amorphous indium gallium zinc oxide with an atomic ratio of In:Ga:Zn = 1:2:1, O atom (bonded to 3 Ga; 3.87 Å from the defect) at an O vacancy (charge 0; the missing O was bonded to 3 In; nearest metals In at 1.8 Å, In at 2.0 Å, In at 2.6 Å, Ga at 3.4 Å and Ga at 4.0 Å) / HSE06 on r²SCAN geometries (remark: such values missed their lab check; a learned potential made the glass; includes a lasting rearrangement of the glass) / ¹⁷O quadrupolar coupling constant C_Q 6.24 MHz
gas-phase complex formed between TiF₄ and HN(CH₃)₂ before protolysis releases HF and leaves Ti(N(CH₃)₂)F₃, multiplicity: singlet / ωB97X-D3(BJ) / r_H–F (bond formed during the reaction) 2.73 Å / MBO of the H–F bond that forms in the reaction 0.00